Computed values

r²SCAN+rVV10 gives Sn6CuZnO8 (I4mm, No. 107) (remark: doubtful: it includes the strain energy of another functional's geometry) a mixing enthalpy with respect to P4mm CuSn3O4 and P4mm ZnSn3O4 of 1.082 meV/atom.